Simulation summary

Compound	Symmetry	System	Functional	Result
L12 Ni₃Pt	Pm3̄m, no. 221	(111) surface plane, t_film = 6.3 Å	PBE	vacuum work function 5.1 eV
MoTaSSe₃	P3m1, no. 156	Cl on the Se site (Cl_Se) (site 1 of 3), doped with 16.7% chlorine and biaxially strained by +1% in the (0001) plane	LDA	density of states N(E) averaged over approximately EF ± 0.4 eV 0.185 states/eV per atom